Calculated properties

| Formula | Symmetry | System | Method | Remark | Result |
|---|---|---|---|---|---|
| HfZrV2Se2Te6 | Pm | - | r²SCAN+rVV10 | - | calculated band gap 0.00 eV |
| NaYbSe2 | P63/mmc | - | r²SCAN | 4f levels left out | harmonic mean of the directional hole effective masses 0.460 mₑ |
| Sc3SnC2 | P63/mmc | - | r²SCAN+D3(BJ) | - | V/N 16.4 Å³/atom |
| CuC2N3 | Cmcm | -1% [001] uniaxial strain | HSE06+D3 | - | distance from copper to the furthest atom in its first coordination sphere 1.808 Å |
| Pb3Hg2S4Se | R3m | - | SCAN | doubtful: it includes the strain energy of another functional's geometry | formation energy -0.37 eV per atom |
| W2MoSe4Te2 | P3m1 | +1.5% biaxial strain in the (0001) plane, other dimensions held | SCAN | - | harmonic mean of the directional hole effective masses 0.892 mₑ |
| HgIn4As4Se | R3m | - | r²SCAN | - | lattice parameter along the a axis 4.328 Å; lattice constant c 53.16 Å; theoretical density 5.999 g cm⁻³; mean nearest-neighbour (NN) spacing 2.624 Å; shortest As–neighbor distance in the first coordination shell 2.572 Å; distance from arsenic to the furthest atom in its first coordination sphere 2.657 Å |
| Mo2V2STe7 | P3m1 | +1% uniaxial strain along [0001] | rev-vdW-DF2 | - | net magnetization 0.13 μB per atom |
| LiAgVF6 | P312 | - | HSE06 | doubtful: the run may have ended in a false, metastable or unconverged electronic or spin state | maximum site-projected spin moment 1.201 μ_B |
| Au7Ag2 | P-31m | - | EAM (force field) | - | K0 153 GPa |
| C12H12S4 | P21/c | - | r²SCAN+D3(BJ) | - | me* 2.93 mₑ |
| C6H8Te4 | P1 | P = 4 GPa | GW (G₀W₀@HSE06) | - | calculated band gap 1.44 eV |
| SnPb4SeTe4 | I4/mmm | - | r²SCAN | - | harmonic mean of the directional hole effective masses 0.112 mₑ |
| Bi3SbV4O16 | P2 | +1.6% equibiaxial strain in (100), other strain components zero | r²SCAN | doubtful | harmonic mean of the directional hole effective masses 1.401 mₑ |
| RuCo2Pt5Ni2 | P2/m | - | SevenNet-0 (machine-learned potential) | - | K0 217 GPa |
| CrIrGa | P3m1 | - | PBEsol+DMFT | - | calculated band gap 0.00 eV |